When Mo3B4 (Immm) is calculated with PBEsol+DMFT, the largest long-lived d-shell local moment in the paramagnetic state is 0.099 μB, the largest unscreened (instantaneous) d-shell local moment is 1.722 μB and the quasiparticle mass enhancement 1/Z is 1.090.
We ran HSE06 hybrid DFT on In2GaAlP2As2 (Cm) and found that its avg. distance from In to its 4 NNs is 2.562 Å and its avg. distance from Ga to its 4 NNs is 2.473 Å.
We ran DFT (PBEsol) on ordered Ga0.5Al0.5P0.5Sb0.5 (No. 115) (P = 4.5 GPa) and found that its atomic volume is 22.9 Å³ per atom.
When In3AuAs4 (indium gold arsenide) (No. 121) is calculated with r2SCAN meta-GGA, the atomic volume is 27.5 Å³ per atom.